Within HSE06//r2SCAN+rVV10, the removal of one surface atom as SiCl(g) on initially bare Si0.5Ge0.5(100), with buckled dimers (p(2×2)), after adsorbing 1.6 HCl per nm² (1.23 nm² cell) (remark: not checked against measurements; an upper bound; one random arrangement of the alloy) is found to have a removal energy (at the easiest site found, with any ligands taken from the surface) of 4.90 eV.
The etch step (*Si)GeH2F + H(g) → *Si• + GeH3F(g) (H• breaking the last Ge-Si back bond, from the Ge side) on Si(111), with one H on each top Si atom (1.15 nm² cell) was studied in RPBE//r2SCAN+rVV10 (remark: r2SCAN+rVV10 missed its lab check on barriers; no saddle was found; semilocal DFT tends to lower or remove radicals' barriers), where its overall barrier (largest rise from any state to a later one, desorption included) equals 0.02 eV.
Within B3LYP-D4/C-PCM, the first transition state in the aqueous cleavage of the Si-Si bond of SiH2(SiH3)-SiH3 (a cluster model of silicon) by F⁻ (1 further explicit water, etchant at 1 mol/L, associative path; at this point: Si-F forms) is found to have a Si-Si distance (bond to the leaving group) of 2.396 Å, a magnitude of the imaginary frequency of 99 cm-1, a Si-F distance (forming bond) of 2.202 Å and an angle between the forming bond and the bond to the leaving group of 178 degrees.
Within RPBE//r2SCAN+rVV10, the reaction O(surface) + 2 HF(g) → 2 F(surface) + H2O(g) on initially unmodified, bare monoclinic HfO$_{2}$($\bar{1}$11) in which 1.5 O per square nanometre have each given way to 2 F (1.31 nm² supercell) (remark: not checked against measurements) is found to have a mean reaction energy (from zero up to this coverage) of -1.87 eV and a mean reaction energy (from 0.8 per nm² up to this coverage) of -1.81 eV.
The removal of one surface atom as GeF(g) on Ge(100) slab with F surface coverage of 12.5 atoms per square nanometre, built from the bare p(2×2) surface with buckled dimers (1.28 nm² supercell) was studied in HSE06//r2SCAN+rVV10 (remark: not checked against measurements; a rebuilt layer, which a real surface needn't reach; an upper bound), where its removal energy (at the easiest site found, with any ligands taken from the surface) equals 4.14 eV.
Within PBEsol ΔSCF on r2SCAN+rVV10 geometries, an N atom (in a molecule with no bond to the surface; bonded to 2 N; accepting an H bond from O) of intact adsorbed benzotriazole on amorphous SiO$_{2}$ with 4.1 OH groups/nm² (adsorbate coverage of 0.69 per nm²) (remark: not checked against measurements; one small patch, and a learned potential made the glass; the surface is metastable, as it has a lower form) is found to have a core-level N 1s binding-energy shift (relative to N bonded to 2 N in gaseous benzotriazole) of 0.17 eV.
$\mathrm{Ir_{Si}}$ in beta-silicon nitride (charge state +1) was studied in r²SCAN, where its Bader charge of Si (mean over 3 atoms 3.1 Å from the defect's centre) equals 3.09 e, its Bader charge of N (mean over 2 atoms 3.3 Å from the defect's centre) equals -2.31 e, its Bader charge of Si (mean over 2 atoms 3.3 Å from the defect's centre) equals 3.08 e and its Bader charge of Si (mean over 2 atoms 3.6 Å from the defect's centre) equals 3.08 e.
Within r2SCAN+rVV10//rev-vdW-DF2, scission of surface-bound CH$_{3}$C into surface-bound CH$_{3}$ and a carbon adatom on Ru(10$\bar{1}$5) (remark: the same calculation in rev-vdW-DF2 missed its lab check) is found to have an activation barrier from the adsorbed reactant of 1.12 eV.
An O atom (in C3H8AlO2; bonded to C and Al, and to Ga of the surface) of the adsorbed product of the step O-AlMe(OiPr)* + H2O → O-Al(OH)(OiPr)* + CH4 (earlier: AlMe2(OiPr) monomer binds at O-H and loses Me as CH4) on amorphous InGaZnO4 with 6.9 OH per nm² (coverage 0.86 per nm²) was studied in PBEsol ΔSCF on r2SCAN+rVV10 geometries (remark: not checked against measurements; one small patch, and a learned potential made the glass; the surface is metastable, as it has a lower form; the product may have lower forms), where its core-level O 1s binding-energy shift (relative to O bonded to C and Al in gaseous AlMe2(OiPr)) equals 0.20 eV.
Within r²SCAN, delta-TaN (Fm-3m) (remark: not checked against measurements; the lattice has imaginary phonons at 295 K in one or more functionals) is found to have a Fermi surface area summed over both spins of 66.0 Å⁻², a mean Fermi velocity of 11.4 ×10⁵ m/s and a density of states at the Fermi level of 0.386 states/(eV atom).
Within harmonic transition-state theory on r2SCAN+rVV10//rev-vdW-DF2, the loss of one H atom from adsorbed CH$_{4}$ to the Mo(321) surface, leaving CH$_{3}$* and H*, at a carbon precoverage of 5.4 atoms per nm² (supercell area of 1.11 nm²) (remark: the same calculation in rev-vdW-DF2 missed its lab check on clean surfaces' barriers; the layer has a lower arrangement that the search missed; the surface itself rearranges; counts from the reactant's rearranged layer; any barrier to entering the layer is left out) is found to have a log10 of the reaction probability per collision from the gas (300 °C, if the layer doesn't block it) of -0.1.
An O atom (bonded to 2 Al at 1.84 to 1.89 Å and 1 Zn at 1.87 Å; 3.2 Å from the defect's centre; 0.3 Å into the amorphous Al2O3 from the interface) at C on O's site with added H (charge +3; 1.8 Å into the amorphous InGaZn4O7 from the interface) in a stack of amorphous Al2O3 on amorphous InGaZn4O7 was studied in HSE06 (remark: one small model of the interface; includes a wider rearrangement of the stack; a lower structure may be missing), where its intrinsic-atomic-orbital (IAO) charge of O (ground state) equals -1.07 e.
The reaction OH* + BuPO3H2 → O2P(OH)Bu* + H2O (BuPO3H2 = butylphosphonic acid) on wurtzite-type CoO(0001) surface with a bridging OH coverage of 5.7 nm⁻² (model of the native oxide of Co) (10 Pa gas pressure, 1.40 nm² cell) was studied in transition-state theory on optB88-vdW//r2SCAN+rVV10 (remark: not checked against measurements; an upper limit; this method nearly closes the oxide's gap; with estimated vibrations), where its Arrhenius activation energy of desorption of the gaseous product (250 °C) equals 1.14 eV and its log10 of the rate constant of desorption of the gaseous product in s⁻¹ (250 °C) equals 5.0.
Within r2SCAN+rVV10, polar orthorhombic (Pca21) Hf$_{0.25}$Zr$_{0.75}$O$_{2}$ with Ce on 3.12% of the cation sites (fully relaxed, single Zr$_{24}$Hf$_{7}$CeO$_{64}$ SQS) is found to have an effective coordination number of Ce of 6.7, a mean bond length of Ce of 2.259 Å, an effective coordination number of Zr of 6.8, a mean bond length of Zr of 2.147 Å, an effective coordination number of Hf of 6.8 and a mean bond length of Hf of 2.135 Å.
SiCl$_{3}$OH(a) → SiCl$_{3}$(a) + OH(a) at the Si-terminated Mo$_{3}$Si(110) surface was studied in RPBE//rev-vdW-DF2 (remark: the barrier may be too low, as DFT didn't follow the whole path; DFT didn't follow the whole path), where its energy of the transition state relative to the gas-phase reactant equals 0.86 eV.
A C atom (in C6H18N3Ti; bonded to 3 H and N; one of 6 alike) of the adsorbed product of the step Ti(NMe2)4 → Ti(NMe2)3* + NMe2* on bare Cu(111) (coverage 1.14 per nm²) was studied in r2SCAN on r2SCAN+rVV10 geometries (remark: the product may have lower forms), where its Bader charge of C (ground state) equals 0.34 e, its Bader charge of C (with the core hole, counting its charge) equals -0.77 e, its adsorbate's gain of Bader electrons with the core hole (which overstates the charge transfer) equals 0.59 and its range of the initial-state C 1s shifts over the like atoms (highest less lowest) equals 0.10 eV.
the gas-phase dissociative ionization e⁻ + SiF(OEt) → Si(OEt) + F⁺ + 2 e⁻ was studied in r2SCAN-D4//ωB97X-D3(BJ) (remark: not checked against measurements), where its thermochemical threshold energy at 0 K equals 23.92 eV.
Within r2SCAN+rVV10, zinc blende Ga0.75Sc0.25N with In on 2.08% of the cation sites (stress-free, one quasi-random Ga35Sc12InN48 cell) is found to have an effective coordination number of N of 3.9 and a mean bond length of N of 1.984 Å.
The (211) facet of tungsten disilicide (#139) (outer planes as cut: W/Si/Si/W at depths of 0.0/0.5/0.9/1.4 Å, axes: 3.2 × 3.2 × 7.9 Å) was studied in RPBE//rev-vdW-DF2 (remark: not checked against measurements), where its work function equals 3.68 eV. Experimentally, WSi2 (I4/mmm) has a work function of 4.62 eV.
Within r2SCAN+rVV10, wurtzite AlN co-doped with Zn (4.17% of cation sites) and Si (4.17% of cation sites) (fully relaxed, single Al$_{44}$Zn$_{2}$Si$_{2}$N$_{48}$ SQS) is found to have a mean Bader charge of Al of 2.50 e, a mean Bader charge of Zn of 1.10 e, a mean Bader charge of Si of 3.15 e and a mean Bader charge of N of -2.47 e.
Within optB88-vdW//rev-vdW-DF2, the reaction cyclo[CH(O)CHCHCHCH]* → (Cp)* + O* on Rh(111) (remark: not checked against measurements) is found to have a reaction energy (each species adsorbed separately) of -0.97 eV.
Within vdW-DF2, C5H5N adsorbed on clean Pt(111) (coverage 0.94 × 10¹⁴ cm⁻², molecular state) is found to have a shortest bond from adsorbate N to surface Pt of 2.17 Å.
Within LC-ωPBE-D3(BJ)/SMD//B3LYP-D4 with no outer waters and a literature proton hydration energy, the aqueous equilibrium [Hf(OH)4(H2O)2] + NO3⁻ + H⁺ ⇌ [Hf(NO3)(OH)3(H2O)3] (ligand, in any protonation state: nitrate) (remark: not checked against measurements, and ωB97M-V/SMD's mean absolute error on binding constants is 8.1 log units) is found to have a log10 of the equilibrium constant at 25 °C of 1.4.
Within RPBE + transition-state theory with r2SCAN vibrations, Pd2Al3 (P-3m1) (0.2 at.% excess Pd) (remark: the same calculation in r2SCAN missed its lab check on diffusion in compounds; a lower path may exist) is found to have a Arrhenius activation energy at 300 °C of the net-transport (not tracer) diffusivity of Al (in the basal plane) of 1.63 eV, a log10 of the net-transport (not tracer) diffusivity of Al in cm²/s at 100 °C (in the basal plane) of -20.8, a log10 of the net-transport (not tracer) diffusivity of Al in cm²/s at 300 °C (in the basal plane) of -13.1 and a log10 of the net-transport (not tracer) diffusivity of Al in cm²/s at 400 °C (in the basal plane) of -11.0.